Simulation summary

| formula | symmetry | system | functional | remark | result |
|---|---|---|---|---|---|
| bilayer of H-WSeTe (Te-W-Se from the bottom) on H-WSeTe (Se-W-Te from the bottom) in AbA BaB stacking | - | site order: bottom to top, uppercase = anion | optB86b-vdW | not checked against measurements; sensitive to the choice of valence shells | interlayer distance between facing atomic planes 3.456 angstrom |
| Cl-terminated m-HfO₂(-111) (9.2 Cl nm⁻²) | - | ligand transfer Cl* + HBr → Br* + HCl, which hands Br to a top Hf atom (originally bonded to 4 O and 3 Cl), surface area of 1.31 nm² per cell | RPBE//r2SCAN+rVV10 | not checked against measurements; includes the strain of a crowded layer | adsorption energy of the unreacted molecule (negative = exothermic) 0.04 eV |
| a shorted capacitor of polar (Pca21) ZrO2 (001) between Ti-ended TiN(111) electrodes | - | 8 cation planes thick, rock-salt TiN strained to fit the film, abrupt single-domain model, polarization counted from cubic fluorite, with 1/2 F added for each outermost cation at its top interface, polarized toward the top interface | LDA on r2SCAN+rVV10 geometries | not checked against measurements; includes any change in the interface's reconstruction | energy change from the stoichiometric interface (relative to F2 at 0 K, uncorrected) -4.87 eV per F added |
| oxygen adatom on Si-terminated Mo₃Si(110) bearing 14.8 preadsorbed oxygen atoms per square nanometre | - | in-plane cell area 1.35 nm² | optB88-vdW//rev-vdW-DF2 | the same calculation in rev-vdW-DF2 missed its lab check on clean surfaces; the surface itself rearranges; the layer rearranges into a higher form than its reference, and a lower one may exist; the layer has a lower arrangement that the search missed | formation energy with H₂O(g) and H₂(g) as reference states -0.81 eV; ΔΔE_ads vs. clean surface (positive = weaker binding) -0.05 eV |
| Ga₂O₃ in the amorphous state | - | O atom (bonded to 3 Ga; 2.69 Å from the defect) (the lower in coupling of 2 such) at an O vacancy holding one H (charge +1; as H on metal; the missing O was bonded to 3 Ga; nearest metals Ga at 2.0 Å, Ga at 2.0 Å, Ga at 2.2 Å, Ga at 3.1 Å and Ga at 3.3 Å) | HSE06 on r2SCAN geometries | such values missed their lab check; a learned potential made the glass | nuclear quadrupole coupling constant C_Q of ¹⁷O 6.17 MHz |
| adsorbate-free Ir(111) | - | band of the umbrella of CH3 bonded to Ir (one mode per cell) at the reacting site after the step SiMe3* → SiMe2* + Me* (earlier: SiMe3(NMe2) dissociates at its bond to NMe2), in-plane cell area of 1.0 nm² | r2SCAN+rVV10 | such values missed their lab check in r2SCAN+rVV10; the product may have lower forms | harmonic normal-mode frequency 1186 cm^-1; harmonic wavenumber ν̃ of the deuterated analogue (D instead of H) 905 cm^-1 |
| elementary step Ni(CH₃CH(CH₃)NCHCHNC(CH₃)CH₃)_ad → Ni_ad + CH₃CH(CH₃)NCHCHNC(CH₃)CH₃_ad on aluminum-terminated Ni₂Al₃(10-11) | - | - | optB88-vdW//rev-vdW-DF2 | the same calculation in rev-vdW-DF2 missed its lab check | transition-state energy relative to the adsorbed reactant 0.47 eV |
| AlSb | F-43m | Te on Sb's site at the Al core of the 30° Shockley partial, Burgers vector 1/6⟨112⟩, line along ⟨110⟩, glide plane (111), core structure: glide set, with its core atoms paired along the line, one defect per 17.5 Å of line | DFT-r2SCAN | - | shortest bond length of Te at the dislocation core in the +1 charge state 2.72 angstrom; Löwdin charge on Te at the dislocation core in charge state +1 0.13 e; distance r from the core center, most stable site, charge state +1 3.1 angstrom; percentage excess in Voronoi volume, in the pristine core, at its preferred site in charge state +1 -0.2 % |
| clean GaN(10-10) slab | - | C atom (in C2H6N; bonded to 3 H and N; one of 2 alike) of reacted SiH(NMe2)3 (split into C4H13N2Si (on Ga and N) and C2H6N (on Ga)), θ = 1.01 nm⁻² | r2SCAN+rVV10 | other products may be lower | d(C–H) 1.10 angstrom; d(C–N) 1.45 angstrom; height above the topmost non-hydrogen atom of the adsorbate-free surface 2.4 angstrom |
| Ti₂CN | I4₁/amd, tetragonal | fluorine trapped by the titanium vacancy | PBEsol on rescaled r2SCAN geometries | not checked against measurements; the lowest interstitial has a host atom off its site, which may take a high barrier to reach; in the undisturbed crystal it would dissolve less, bind to vacancies much more strongly and perhaps move faster | log10 of the vacancy concentration per host atom required to trap 50% of the F at 100 °C -56.5; log10 of the vacancy concentration per host atom required to trap 50% of the F at 400 °C -31.4; log10 of the vacancy concentration per host atom required to trap 50% of the F at 800 °C -19.8 |
| reconstructed hydroxylated tetragonal SrTiO₃(001), SrO-terminated, with OH bridging two Sr and lattice OH, after adsorbing 6.6 HF per nm² | - | removal of one surface atom as SrF2(g), surface area of 1.21 nm² per cell | r2SCAN+rVV10 | not checked against measurements; a rebuilt layer, which a real surface needn't reach; an upper bound | energy cost of removal at the easiest site found, with any ligands abstracted from the surface 4.72 eV |
| gas-phase dissociative ionization e⁻ + V(iPr)Cl3 → V(iPr)Cl2 + Cl⁺ + 2 e⁻ | - | - | CCSD(T)//ωB97X-D3(BJ) | not checked against measurements; some of this molecule's thresholds have a large triples correction | thermochemical threshold at 0 K 16.46 eV |